Computed values

| formula | case | method | remark | result |
|---|---|---|---|---|
| Si(111), with one OH on each top Si atom | ordered monolayer of the aminosilane C22H49NSi (O-H* + R-SiMe2(NMe2) → O-SiMe2R* + HNMe2, R = octadecyl) | BEEF-vdW on rev-vdW-DF2 geometries | this kind of calculation missed its lab check | most favourable monolayer density in terms of energy per molecule (of 2.23, 2.61 and 3.13) 2.23 molecules/nm² |
| clean wurtzite ZnO(10-10) | ordered monolayer of the amine C6H7N (R-NH2 → RNH2*, R = phenyl) | optB88-vdW on rev-vdW-DF2 geometries | this kind of calculation missed its lab check | most favourable monolayer density in terms of energy per molecule (of 2.39, 2.98 and 3.98) 2.39 molecules/nm² |
| clean Cu(100) single-crystal surface | ordered monolayer of the thiol C6H5F9S (R-SH → RS* + ½ H2, R = 1H,1H,2H,2H-perfluorohexyl) | rev-vdW-DF2 | this kind of calculation missed its lab check; without the metal adatoms that real thiolates bind | most favourable monolayer density in terms of energy per molecule (of 2.25, 2.63 and 3.16) 2.25 molecules/nm² |
| bare tetragonal W2N(001), of the β-Mo2N type | ordered monolayer of the thiol C8H18S (R-SH → RS* + ½ H2, R = octyl) | r2SCAN+rVV10 on rev-vdW-DF2 geometries | this kind of calculation missed its lab check | coverage Γ with the lowest energy per adsorbed molecule (3.64 or 5.46) 5.46 molecules/nm² |
| clean MgO(100) surface | ordered monolayer of C6H6O (R-OH → RO* + H*, R = phenyl, H* on a surface anion) | BEEF-vdW on rev-vdW-DF2 geometries | this kind of calculation missed its lab check; at one density or more, protons moved, so the layer isn't quite the equation's product | most favourable monolayer density in terms of energy per molecule (of 3.25, 3.79 and 4.55) 3.25 molecules/nm² |
| clean RuAl(110) surface | ordered monolayer of the alkyne C10H18 (R-C≡CH → RCC* + ½ H2, R = octyl) | rev-vdW-DF2 | this kind of calculation missed its lab check; r2SCAN+rVV10's magnetism here may be an artefact | most favourable monolayer density in terms of energy per molecule (of 3.19, 3.99 and 5.32) 3.99 molecules/nm² |
| bare monoclinic ZrO2(-111) | ordered monolayer of the phosphonic acid C6H2F5O3P (R-PO(OH)2 → RPO3H* + H*, R = pentafluorophenyl, H* on a surface anion) | BEEF-vdW on rev-vdW-DF2 geometries | this kind of calculation missed its lab check; at one density or more, protons moved, so the layer isn't quite the equation's product | coverage Γ with the lowest energy per adsorbed molecule (2.25 or 3.38) 2.25 molecules/nm² |
| bare Ti(0001) | ordered monolayer of the amine C8H19N (R-NH2 → RNH2*, R = octyl) | rev-vdW-DF2 | this kind of calculation missed its lab check; r2SCAN+rVV10's magnetism here may be an artefact; at one density or more, without spin, though the layer may be magnetic | most favourable monolayer density in terms of energy per molecule (of 3.85, 4.49 and 5.39) 3.85 molecules/nm² |
| clean Ru(10-10) single-crystal surface | ordered monolayer of the amine C4H11N (R-NH2 → RNH2*, R = butyl) | optB88-vdW on rev-vdW-DF2 geometries | this kind of calculation missed its lab check | coverage Γ with the lowest energy per adsorbed molecule (3.49 or 4.36) 3.49 molecules/nm² |
| clean Ni(111) single-crystal surface | ordered monolayer of the thiol C6HF5S (R-SH → RS* + ½ H2, R = pentafluorophenyl) | optB88-vdW on rev-vdW-DF2 geometries | this kind of calculation missed its lab check; at one density or more, a lower structure may have been missed | most favourable monolayer density in terms of energy per molecule (of 2.75, 3.21 and 3.85) 3.21 molecules/nm² |
| hydroxylated α-Al2O3(1-102) surface, 4.1 terminal OH groups and 4.1 bridging OH groups per nm² | ordered monolayer of the aminosilane C10H17NSi (O-H* + R-SiMe2(NMe2) → O-SiMe2R* + HNMe2, R = phenyl) | optB88-vdW on rev-vdW-DF2 geometries | this kind of calculation missed its lab check | coverage Γ with the lowest energy per adsorbed molecule (2.05 or 2.74) 2.05 molecules/nm² |
| clean RuO2(110) surface | ordered monolayer of the amine C18H39N (R-NH2 → RNH2*, R = octadecyl) | rev-vdW-DF2 | this kind of calculation missed its lab check; r2SCAN+rVV10's magnetism here may be an artefact; at one density or more, without spin, though the layer may be magnetic | most favourable monolayer density in terms of energy per molecule (of 2.55, 3.4 and 5.1) 2.55 molecules/nm² |